Simulation summary

r²SCAN+rVV10 gives the reaction HexSH → C6H13S* + H* (by S-H scission, opening one of the surface's Si-O bonds; HexSH = hexanethiol) on amorphous SiO2 surface with an OH density of 4.1 nm⁻² (simulation cell cross-section 1.45 nm²) (remark: one patch of a glass that a learned potential made; the saddle covers only part of the step; the slab has a lower form) a net Bader charge of the reacting Si atom at the TS of 3.25 e, a net Bader charge of the reacting O atom at the TS of -1.56 e, a net Bader charge of the reacting S atom at the TS of -0.62 e and a net Bader charge of the reacting H atom at the TS of 0.48 e.